Computed values

## H₂Li₂OS (Pmn2₁)
DFT (PBEsol) results
incompressibility: 33 GPa